{"compound": "Y2MgSb4", "space_group": "P-4m2", "method": "r2SCAN+rVV10", "density of states at the Fermi level with spin-orbit coupling [per eV per atom]": 0.25}
{"compound": "Sc₈Ni₃", "space_group": "No. 12", "method": "r²SCAN", "mean Sc Bader volume [Å3]": 14.1, "mean Ni Bader volume [Å3]": 33.9}
{"compound": "LaIr", "space_group": "No. 62", "method": "r²SCAN", "main component V_zz of the EFG tensor at La [×10²¹ V/m²]": -8.25, "La-site field-gradient asymmetry parameter": 0.05, "magnitude of the La quadrupole coupling constant [MHz]": 41.1, "highest-frequency La NQR line [MHz]": 8.80}
{"compound": "Yb₃Re₂O₁₀", "space_group": "No. 12", "method": "r²SCAN", "avg. Bader charge (Yb) [e]": 2.08, "avg. Bader charge (Re) [e]": 2.72, "avg. Bader charge (O) [e]": -1.17}
{"compound": "GdRu₂P₂", "space_group": "No. 139", "method": "r²SCAN", "Im ε_inter at ħω = 0.5 eV": 41, "Im ε_inter at ħω = 0.75 eV": 29, "Im ε_inter at ħω = 1 eV": 28, "Im ε_inter at ħω = 1.25 eV": 18, "Im ε_inter at ħω = 1.5 eV": 16, "Im ε_inter at ħω = 2 eV": 16}
{"compound": "Zr₈C₅N₃", "space_group": "No. 166", "method": "r²SCAN", "avg. Bader charge (Zr) [e]": 2.03, "avg. Bader charge (C) [e]": -2.11, "avg. Bader charge (N) [e]": -1.89}
{"compound": "TiVB₄", "space_group": "No. 71", "method": "r²SCAN", "formation energy per atom [eV atom⁻¹]": -0.94}
{"compound": "LiGaSnSe4", "space_group": "I-4", "method": "r2SCAN+rVV10", "calculated band gap E_g [eV]": 2.11}
{"compound": "ordered Rb₀.₅K₀.₅BBr₄", "space_group": "No. 148", "method": "r2SCAN+rVV10", "m_e* in the ab plane [m0]": 1.4, "m_e* along c [m0]": 1.7}
{"compound": "LiGdUF₈", "space_group": "No. 82", "method": "r2SCAN+U", "valence-band separation E_v1 − E_v2 within the VBM spin channel [eV]": 0.08, "depth of the opposite-spin valence-band top below the VBM [eV]": 2.97}
{"compound": "BaPdZn₃", "space_group": "No. 221", "method": "r²SCAN", "occupation n_5p per Ba atom": 6.0, "mean energy of the filled barium 5p states measured from the Fermi level [eV]": -14.31, "occupation n_4d per Pd atom": 9.6, "mean energy of the filled palladium 4d states measured from the Fermi level [eV]": -3.67, "occupation n_3d per Zn atom": 10, "mean energy of the filled zinc 3d states measured from the Fermi level [eV]": -7.37}
{"compound": "FeTaTe4", "space_group": "C2/m", "method": "r2SCAN+rVV10", "electronic DOS at the Fermi energy [per eV per atom]": 0.23}
{"compound": "Ba₄InO", "space_group": "No. 88", "method": "r²SCAN", "magnetization [T]": 0.040, "spin polarisation at the Fermi level [%]": 90}
{"compound": "BaRu(BO₃)₂", "space_group": "No. 167", "method": "r²SCAN", "formation energy per atom [eV atom⁻¹]": -2.32}
{"compound": "Ca₄Pd₃Pt", "space_group": "No. 123", "method": "r²SCAN", "Im ε_inter at ħω = 0.5 eV": 40, "Im ε_inter at ħω = 0.75 eV": 52, "Im ε_inter at ħω = 1 eV": 66, "Im ε_inter at ħω = 1.25 eV": 36, "Im ε_inter at ħω = 1.5 eV": 20, "Im ε_inter at ħω = 2 eV": 9.1}
{"compound": "MgIn2IrO6", "space_group": "R3", "method": "r²SCAN", "B_0 [GPa]": 166}
{"compound": "Na₁₄Zn₂S₉", "space_group": "No. 147", "method": "r²SCAN", "main component V_zz of the EFG tensor at Zn [×10²¹ V/m²]": -0.50, "Zn-site field-gradient asymmetry parameter": 0.00, "magnitude of the Zn quadrupole coupling constant [MHz]": 1.46, "highest-frequency Zn NQR line [MHz]": 0.439}
{"compound": "HfNiAs2", "space_group": "P4/nmm", "method": "r²SCAN", "formation energy per atom [eV atom⁻¹]": -0.69}
{"compound": "RbMgBi", "space_group": "No. 129", "method": "r2SCAN+rVV10", "m_e* in the ab plane [m0]": 0.097, "m_e* along c [m0]": 0.12}
{"compound": "BaSn₂O₃", "space_group": "No. 52", "method": "r2SCAN with spin–orbit coupling", "valence-band spin splitting Δ_v [meV]": 0.00, "coefficient α of the SOC-induced valence-band spin splitting [eV Å]": 0.00, "spin-orbit-induced spin splitting in the conduction band [meV]": 0.00, "spin-splitting coefficient α_CB [eV Å]": 0.00}
{"compound": "Cs2LiGeCl5", "space_group": "Cmc21", "method": "r2SCAN+rVV10", "magnitude of the Ge quadrupole coupling constant [MHz]": 36.0, "highest-frequency Ge NQR line [MHz]": 5.96}
{"compound": "Nb₃Al₃N", "space_group": "No. 227", "method": "r²SCAN", "elastic stiffness C11 [GPa]": 390, "elastic stiffness C12 [GPa]": 99.0, "elastic stiffness C44 [GPa]": 121}
{"compound": "Sr3Pt3Al2", "space_group": "Pnma", "method": "r²SCAN", "Drude plasma frequency [eV]": 2.03, "root mean square (RMS) electron velocity on the Fermi surface [×10⁵ m/s]": 3.51, "ρ_0 × λ [×10⁻¹⁶ Ω m²]": 45.2, "lowest Drude plasma frequency [eV]": 1.60, "largest intraband plasma frequency [eV]": 2.54, "ρ × λ (best axis) [×10⁻¹⁶ Ω m²]": 29.6}
{"compound": "Ca2MgPt2", "space_group": "C2/c", "method": "r²SCAN", "worst-axis ρ_0λ [×10⁻¹⁶ Ω m²]": 37.3}
{"compound": "NaMgMoF₆", "space_group": "No. 163", "method": "r2SCAN+U", "mean Na Bader volume [Å3]": 8.3, "mean Mg Bader volume [Å3]": 4.5, "mean Mo Bader volume [Å3]": 13.3, "mean F Bader volume [Å3]": 15.4}
{"compound": "C₁₂H₁₀I₃N₂Sb", "space_group": "No. 2", "method": "r2SCAN+rVV10", "electron effective mass m* along a direction tilted 11° from the reciprocal axis b* [m0]": 3.3, "effective mass of electrons at an angle of 21° to [101] [m0]": 3.7, "effective mass of electrons at an angle of 10° to [101̄] [m0]": 20}
{"compound": "ZrMnSi₂", "space_group": "No. 71", "method": "r²SCAN", "magnetic moment per atom [μB/atom]": 0.00}
{"compound": "KIn₅S₈", "space_group": "No. 12", "method": "HSE", "calculated band gap E_g [eV]": 2.33}
{"compound": "ScMoO₄F", "space_group": "No. 12", "method": "r2SCAN shifted to the HSE06 gap", "direct optical absorption onset E_onset at 1 μm⁻¹ [eV]": 5.29, "calculated absorption onset energy minus bandgap [eV]": 0.03, "direct optical absorption onset E_onset at 10 μm⁻¹ [eV]": 5.58, "linear absorption coefficient (direct transitions, 589 nm) [per μm]": 0.00, "theoretical maximum power conversion efficiency of a 0.5 μm thick solar cell from direct absorption [%]": 0.0}
{"compound": "MnCN₂ (manganese(II) carbodiimide)", "space_group": "No. 166", "method": "r²SCAN", "m_e* in the ab plane [m0]": 1.3, "m_e* along c [m0]": 2.2}
{"compound": "Mg3PN", "space_group": "R-3c", "method": "r2SCAN with spin–orbit coupling", "valence-band spin splitting Δ_v [meV]": 0.00, "coefficient α of the SOC-induced valence-band spin splitting [eV Å]": 0.00, "spin-orbit-induced spin splitting in the conduction band [meV]": 0.00, "spin-splitting coefficient α_CB [eV Å]": 0.00}
{"compound": "LiPb2BiTe4", "space_group": "P2/m", "method": "r2SCAN+rVV10 shifted to the HSE06 gap", "static refractive index n(0)": 5.09, "high-frequency dielectric constant ε_∞": 25.9, "real refractive index (589 nm)": 4.40, "Δn(λ → ∞)": 0.302, "optical anisotropy Δn (589 nm)": 0.859, "direct optical absorption onset E_onset at 1 μm⁻¹ [eV]": 0.82}